Calculated properties

Mg5Zr4 intermetallic [I4/mmm], (100)-oriented surface, film thickness 9.8 Å / r2SCAN / specific surface energy 1.14 J/m²
TiRh8 intermetallic [I4/mmm], (110)-oriented surface, film thickness 22.8 Å / HSE06 (remark: doubtful: it includes the strain energy of another functional's geometry) / specific surface energy 2.37 J/m²
TiNiCu2 [P4/nmm], (101) surface, 8.8 Å film / PBEsol / specific surface energy 2.46 J/m²
NpOSe [P4/nmm], (100) surface, 3.8 Å film / PBEsol+U (remark: doubtful: it includes the strain energy of another functional's geometry) / specific surface energy 0.22 J/m²
HfGeO4 (010) surface [P21212], film thickness 10.0 Å / MS0 (remark: doubtful: it includes the strain energy of another functional's geometry) / specific surface energy 1.22 J/m²
calcium zirconium oxide (Ca2ZrO4) [Pbam], (100)-oriented surface, film thickness 11.4 Å / HISS (remark: doubtful: it includes the strain energy of another functional's geometry) / specific surface energy 1.51 J/m²
FeCo3Ge [Cmcm], (010) surface, 14.1 Å film / SevenNet-l3i5 (machine-learned potential) / specific surface energy 2.41 J/m²
NpIrSn [P-62m], (10-10) surface, 6.3 Å film / optPBE-vdW (remark: doubtful: it includes the strain energy of another functional's geometry) / specific surface energy 1.38 J/m²
ZrF4 [P21/c], (001) surface, 7.7 Å film / PBEsol / specific surface energy 0.53 J/m²
palladium gallium fluoride (PdGaF6) [P-1], (010)-oriented surface, film thickness 7.5 Å / r2SCAN+SOC (remark: doubtful: it includes the strain energy of another functional's geometry) / specific surface energy 0.54 J/m²
ordered PbCdS1.5Te0.5 (010) surface [Cm], film thickness 6.1 Å / r2SCAN (remark: doubtful: the cells may differ in a second way, such as a distortion that only some of them made, so their differences needn't come from the stated change) / specific surface energy 0.30 J/m²
Sc4Pd2Ag intermetallic [R-3m], (0001)-oriented surface, film thickness 7.4 Å / r2SCAN+rVV10 / specific surface energy 1.20 J/m²
scandium indium nitride (Sc2InN3) [Pmmn], (010)-oriented surface, film thickness 6.8 Å / PBEsol / specific surface energy 1.15 J/m²
ScIrCoGa intermetallic [F-43m], (110)-oriented surface, film thickness 10.7 Å / PBEsol / specific surface energy 1.94 J/m²
Ga2NP (010) surface [Cm], film thickness 8.8 Å / PBEsol / specific surface energy 0.66 J/m²
Sc5PtIn4 intermetallic [P4/mmm], (101)-oriented surface, film thickness 9.6 Å / PBEsol / specific surface energy 1.42 J/m²